Calculated properties

crystal, space group, case, experiment, method, result
calcium plumbate, "I4/mmm, no. 139", on the lattice of Ca2ZrO4, -, r2SCAN, conduction-band effective mass 0.42 mₑ
AuBaP, "P-6m2, no. 187", -, -, PET-OMat-S (machine-learned potential), C44 26.43 GPa; VRH Poisson's ratio 0.286; vL (polycrystal) 3.661 km/s; polycrystalline transverse sound velocity 2.004 km/s; elastic-constant Debye temperature TD 223.3 K
Ni3Co6MoTi2, "R3m, no. 160", -, -, HSE06, atomic volume 11.1 Å³/atom
manganese(II) oxide, "Cm, no. 8", at 6 GPa, -, HSE06, magnetic moment 0.00 μB per atom
BAl3P3As, "P3m1, no. 156", -, -, MACE-MPA-0 (machine-learned potential), atomic volume 19.2 Å³/atom
magnesium phosphide, "C2/m, no. 12", "-2.4% biaxial strain in the (001) plane, other dimensions held", unstrained Mg3P2 (Ia-3): band gap = 1.6 eV (approximate value), mBEEF, theoretical E_gap 2.00 eV
C3H5N9, "P-1, no. 2", "+3% biaxial strain in the (001) plane, other dimensions held", -, evGW0@r2SCAN, theoretical E_gap 7.01 eV
WCo, "Pm-3m, no. 221", on the lattice of CoFe, -, PBEsol+DMFT, theoretical E_gap 0.00 eV